We ran ωB97X-D3(BJ) on the reactant adduct in the vapor-phase ligand-exchange step ScBr3 + AlH(CH3)2 → ScHBr2 + Al(CH3)2Br (singlet) and found that its Al-Br distance (bond that the reaction forms) is 2.50 Å and its Al-Br Mayer bond order (bond that the reaction forms) is 0.50.